compound & symmetry & method & width of the hyperbolic frequency range [eV] & average interband dielectric loss factor ε″ over the 800–2500 nm band \\
\hline
Cu2VSe4 & P-42m & r2SCAN+rVV10 & 0.00 & 2.6 \\